At the PBEsol on HSE06 geometries level, Fe_Al in sapphire (aluminum(III) oxide) (charge -1, spin 2, about C1 symmetry, nucleus: Al with 6 O at 1.86 to 1.99 Å, 3.44 Å from the atom with the most spin) shows a ²⁷Al quadrupolar coupling constant of -4.83 MHz and an integrated spin magnetization in the atom's Voronoi volume of 0.003 electrons. According to transition-state theory on optB88-vdW//r2SCAN+rVV10, MoCl5 adsorbed on a full inhibitor layer of 2,2,6,6-tetramethyl-3,5-heptanedione (enol) (bound by Hthd → C11H19O2* + ½ H2; 1.3 per nm²), less one molecule per cell, on bare Mo(110) slab (supercell area 1.54 nm², p_gas = 10 Pa) (remark: not checked against measurements; its electronic state is in doubt; with estimated vibrations) has a lg θeq for molecular adsorption at 400 °C, with no reactions considered of 0.0. According to ωB97M(2)//PBE0-D3(BJ), the gas-phase reaction MoOBr4 + NH3 → MoOBr3(NH2) + HBr (remark: not checked against measurements) has a reaction enthalpy at 298 K of 26.3 kJ/mol. At the r2SCAN meta-GGA level, N_O in low-density a-InGaZnO4 (5.24 g/cm³) (charge -1, as a nitride ion, with N bonded to Ga at 1.91 Å, Zn at 1.92 Å, In at 2.16 Å, In at 2.46 Å) (remark: a learned potential made the glass) shows a highest defect-mode frequency in the harmonic, fixed-host approximation of 641 cm-1 and a Bader charge of that N of -1.53 e. At the r2SCAN-D4/SMD//B3LYP-D4 level, the aqueous cleavage of the Si-N bond of Si(NH2)2F-NHSiH3 (a cluster model of silicon nitride) by HF (2 further explicit waters, etchant at 1 mol/L, associative path) (remark: this method missed its lab check; in ωB97M-V/SMD it lies below a neighboring minimum, so is no barrier from that side) shows a ΔG_TS1 relative to the sum of the isolated reactants (Si–F bond making, T = 25 °C) of 16.6 kJ/mol and a ΔG‡ for H transfer via TS3 measured from the separated reactants at 25 °C of -49.5 kJ/mol. According to optB88-vdW//rev-vdW-DF2, the reaction Al(CH3CH(CH2)CH3)2* + TaF5* → Al(CH3CH(CH2)CH3)2F* + TaF4* on Al-terminated Al3Ta(110) (remark: the same calculation in rev-vdW-DF2 missed its lab check) has a transition-state energy relative to the separately adsorbed reactants of 0.01 eV. According to ωB97M-V//ωB97X-D3(BJ), the gas-phase dissociative ionization e⁻ + Ta(NtBu)(NMe2)2 → Ta(NtBu)(NMe2)⁺ + NMe2 + 2 e⁻ (remark: not checked against measurements) has a thermochemical threshold Eth(0 K) of 10.05 eV. According to ωB97M-V//ωB97X-D3(BJ), the gas-phase dissociation InMeF2 → InF2 + CH3 (remark: not checked against measurements) has a bond dissociation energy D_0 of 2.75 eV. According to rev-vdW-DF2, C in place of one Ir atom 2.2 Å below the stepped Ir(211) surface (C relaxes off the site) has a height of the carbon atom over the uppermost atoms of the pristine surface of -0.29 angstrom, a C displacement from the ideal lattice site of 2.35 angstrom, a distance between C and the closest Ir atom of 1.99 angstrom, a partial charge on C from Bader analysis of -0.50 e and a maximum host-atom displacement of 0.07 angstrom. At the harmonic transition-state theory on r2SCAN+rVV10//rev-vdW-DF2 level, the conversion of adsorbed Al(C2H5)3Cl and adsorbed Ti(CH3)Cl2 into adsorbed Al(C2H5)2Cl and adsorbed Ti(C2H5)(CH3)Cl2 on Al-terminated Al3Ti(110) (remark: the same calculation in rev-vdW-DF2 missed its lab check on barriers; may include the slab's own magnetism; the saddle is only one stage's, and another may be higher; the barrier may be too low, as DFT didn't follow the whole path; DFT didn't follow the whole path) shows a log10 of the forward rate constant in site⁻¹ s⁻¹ at 200 °C and unit coverages of 5.7, a log10 of the forward rate constant in site⁻¹ s⁻¹ at 300 °C and unit coverages of 6.7 and a log10 of the forward rate constant in site⁻¹ s⁻¹ at 400 °C and unit coverages of 7.4. According to PBEsol ΔSCF on r2SCAN+rVV10 geometries, a C atom (bonded to 3 H and C) of intact adsorbed BuOH on hydroxylated m-HfO2(-111) with terminal and bridging OH coverages of 2.3 and 2.3 nm⁻² (surface coverage 0.76 nm⁻²) (remark: not checked against measurements) has a core-level C 1s binding-energy shift (relative to C bonded to 3 H and C in gaseous BuOH) of -0.24 eV. At the transition-state theory on rev-vdW-DF2//r2SCAN+rVV10 (no better than guessing on published processes) level, the initial uptake of Mo(C6H6)2 with no inhibitor on clean Mo(110) vs. AlN(0001) with 75% of the top-layer Al atoms capped by NH2 and the other 25% by NH3 (precursor pressure at the surface 10 Pa) (remark: this method missed its lab check on sticking probabilities; first steps on ideal surfaces, not a film's selectivity; this approach missed its lab check on selectivity; uptake on AlN is rough; uptake on Mo(110) may be too high) shows a log10 of the relative uptake rate on Mo(110) versus AlN at 150 °C of 23.7, a log10 of the relative uptake rate on Mo(110) versus AlN at 250 °C of 20.0 and a log10 of the relative uptake rate on Mo(110) versus AlN at 350 °C of 17.5.